Simulation summary

When the (11-20) surface of Ti2PBi [P63/mmc] (5.4 Å film) is calculated with DFT (PBEsol), the surface energy σ is 1.59 J/m^2.
We ran r²SCAN+SOC on a (010)-oriented La5IrGa2 surface [Pbam] (6.0 Å thick) and found that its work function φ is 2.61 eV.